Simulation summary

## bare β-Si3N4(10-10), recoil ejection of Si from the surface, Si knocked outward at 0° to the surface normal, starting 0.08 Å below the highest atom, 3 Si-N bonds to the substrate, 1.32 nm² supercell at 0 K
r2SCAN molecular dynamics results
remark: not checked against measurements
estimated outward translational energy of the desorbed Si atom after a recoil of 14.4 eV: 0.39 eV
estimated outward translational energy of the desorbed Si atom after a recoil of 19.13 eV: 5.33 eV